crystal  space group  measured  functional  result
La4PSSe2  P2/m, #10  -  r2SCAN+rVV10  bulk modulus K 78 GPa
BO3Y  R-3c, #167  -  DFT (r2SCAN)  formation enthalpy -3.35 eV per atom
ordered Hf1.5Zr1.5Al  R32, #155  -  DFT (r2SCAN)  spontaneous magnetization 0.030 T; spin polarization at the Fermi level 19 %
CrMnO3  P-1, #2  -  r2SCAN+U  hole effective mass at 6° from [1−11] 1.8 m₀; hole effective mass at 4° from [11−1] 5.0 m₀; hole effective mass at 16° from [1−1−1] 38 m₀
AlPd5Sc6  Cmmm, #65  -  DFT (r2SCAN)  Sc 3d partial density of states at the Fermi level per eV per Sc atom 0.72; Pd 4d partial density of states at the Fermi level per eV per Pd atom 0.19; Al 3p partial density of states at the Fermi level per eV per Al atom 0.57
CuGa4La5  P4/mmm, #123  -  DFT (r2SCAN)  Ga 4s orbital occupancy per atom 1.2; occupied Ga 4s band center relative to the Fermi level -5.85 eV; Ga 4p orbital occupancy per atom 1.9; occupied Ga 4p band center relative to the Fermi level -1.39 eV
F6HfSr  Cmme, #67  -  DFT (r2SCAN)  calculated smallest valence-to-conduction band separation at the same k-point 8.04 eV; calculated band-gap energy (incl. SOC) 8.00 eV
Cs3BaCa2H9  P-3m1  -  DFT (r2SCAN)  cell volume per atom 21.8 Å^3/atom
Ba3HfIr2O9  P63/mmc  -  DFT (r2SCAN)  λ at the reflectance dip 470 nm; R at the reflectance dip 13 %
LiIn2NpCl6  C2/m  -  r2SCAN+rVV10  cell volume per atom 27.2 Å^3/atom
Sn11Y5  Immm, #71  -  DFT (r2SCAN)  absorptive part of the interband relative permittivity at 3 eV 15; absorptive part of the interband relative permittivity at 5 eV 6.9
NaUF6  Fm-3m  -  r2SCAN+U  spacing of the two lowest conduction bands in the spin channel of the CBM 0.00 eV; separation between the spin-up and spin-down conduction band minima 0.05 eV; valence-band density-of-states effective mass 37 m₀; NV (300 K) 5.7e+21 per cm³; VB1–VB2 splitting in the spin channel of the VBM 2.39 eV; E_VBM − E_VBM(opposite spin) 2.32 eV
As3CaPd4Sr2  P-4m2, #115  -  DFT (r2SCAN)  density of states at the Fermi energy 0.46 per eV per atom
FrBaSb  Pnma  -  r2SCAN+rVV10  principal EFG component Vzz at the Sb site 3.27 ×10²¹ V/m²; quadrupole asymmetry parameter for antimony 0.16; Sb quadrupolar coupling constant CQ (absolute value) 43.0 MHz; highest Sb NQR frequency 12.8 MHz
MnNa3S6Ti2  P-1, #2  -  r2SCAN shifted to the HSE06 gap  n∞ 2.81; ion-clamped dielectric constant 7.90; index of refraction at 589 nm 2.81; Δn(λ → ∞) 0.656; birefringence at 589 nm 0.335; E_onset (direct absorption, α = 1/μm) 1.47 eV
K2MgP2S6  P21/c  -  r2SCAN+rVV10  cell volume per atom 24.3 Å^3/atom
Au3Sb2Zn  I4/mmm, #139  -  DFT (r2SCAN)  ρ × λ (worst axis) 9.48 ×10⁻¹⁶ Ω m²
Li2PuSe6Sn3  C2/m, #12  -  r2SCAN+rVV10  electron effective mass mn* (density of states) 5.3 m₀; conduction-band effective DOS at 300 K 3e+20 per cm³; spacing of the two lowest conduction bands in the spin channel of the CBM 0.14 eV; valence-band hole effective mass 1.1 m₀; valence-band density-of-states effective mass 1.8 m₀; NV (300 K) 5.9e+19 per cm³
CuFeNNi2  P4/mmm, #123  -  DFT (r2SCAN)  Re(ε) at 633 nm -1.5; Im(ε) at 633 nm 14
Mg5MnSb4  P3m1  -  r2SCAN+rVV10  VB1–VB2 splitting in the spin channel of the VBM 0.05 eV
Ge2Zr  Fddd, #70  Ge2Zr (oC12 (ZrSi2), Cmcm): band gap = 0 eV (a metal, no gap)  DFT (r2SCAN)  calculated bandgap 0.00 eV
Sr2Au3Sn  Imm2  -  DFT (r2SCAN)  Drude plasma energy ħΩ_p 3.98 eV; r.m.s. Fermi speed 5.59 ×10⁵ m/s; product of electrical resistivity ρ and carrier mean free path λ 19.5 ×10⁻¹⁶ Ω m²; lowest free-carrier plasma energy 3.57 eV; largest principal value of ωp 4.25 eV; product of resistivity and electron mean free path along the most favourable axis 17.2 ×10⁻¹⁶ Ω m²
Ba4Bi4In  P42/nmc, #137  -  r2SCAN+rVV10  Ba 5p orbital occupancy per atom 6.0; occupied Ba 5p band center relative to the Fermi level -13.41 eV; In 5s orbital occupancy per atom 1.2; occupied In 5s band center relative to the Fermi level -5.59 eV; In 5p orbital occupancy per atom 2.1; Bi 6s orbital occupancy per atom 1.8
Hf2PdH2  I4/mmm  -  DFT (r2SCAN)  absorptive part of the interband relative permittivity at 0.5 eV 42; absorptive part of the interband relative permittivity at 0.75 eV 31; absorptive part of the interband relative permittivity at 1 eV 22; absorptive part of the interband relative permittivity at 1.25 eV 19; absorptive part of the interband relative permittivity at 1.5 eV 11; absorptive part of the interband relative permittivity at 2 eV 9.0